1. fcc Ar (space group Fm-3m): DFT-LDA compression modulus 7 GPa; vs experimental value: bulk modulus = 2.7 GPa (fcc, low temperature)
2. ZrP2O6H2 (space group P-3m1, No. 164), in the ZrP2O6F2 lattice: rev-vdW-DF2 compression modulus 26 GPa
3. CaSb4 (space group P2_1/c, No. 14): GGA-PBEsol compression modulus 26 GPa
4. MgZn2Se3 (space group I-4m2, No. 119): SevenNet-l3i5 (machine-learned potential) compression modulus 51 GPa
5. MgTiBr6 (space group R-3, No. 148): WC compression modulus 30 GPa
6. Hf5C4S (space group R-3m, No. 166): SevenNet-0 (machine-learned potential) compression modulus 212 GPa
7. GeSb (space group R3m), on the lattice of SiSb: rVV10 compression modulus 39 GPa
8. NiAs-type platinum monobismuthide (space group P6_3/mmc, No. 194): GGA-PBEsol compression modulus 123 GPa